DFT results

Q: What does LAK give for Au2InBi (P4/mmm)?
A: The V/N is 27.4 Å³/atom.

Task: estimate the CHGNet 0.3.0 (machine-learned potential) result for Ca2CoCuO4 (#65).
Answer: V/N 12.5 Å³/atom

Task: estimate the DFT (LDA) result for Kr (P63/mmc) (at 0.5 GPa).
Answer: V/N 35.5 Å³/atom

Task: estimate the GFN1-xTB (tight binding) result for Pb4STe3 (R-3m) (+1.5% biaxial strain in the (0001) plane).
Answer: V/N 28.4 Å³/atom

Task: estimate the r2SCAN-L result for ScCu5 (F-43m).
Answer: V/N 13.5 Å³/atom

Q: What does PET-MAD-S 1.6+D3(BJ) (machine-learned potential) give for C6Br4S4 (#14)?
A: The V/N is 21.4 Å³/atom.

Task: estimate the PET-OMAD-S (machine-learned potential) result for ZrPtAl (#189).
Answer: V/N 17.4 Å³/atom

Q: What does DFT-PBEsol give for YIrGe2 (#63)?
A: The V/N is 19.0 Å³/atom.

Q: What does DFT-PBEsol give for In2B3N5 (#119) (at 4 GPa)?
A: The V/N is 8.8 Å³/atom.

Task: estimate the DFT-PBEsol result for SbAl4PAs4 (#44).
Answer: V/N 24.2 Å³/atom

Q: What does PET-MAD-S 1.6 (machine-learned potential) give for Ti2V2C3 (#12)?
A: The V/N is 10.8 Å³/atom.

Task: estimate the MACE-MPA-0 (machine-learned potential) result for Nb8Ni (#139).
Answer: V/N 17.4 Å³/atom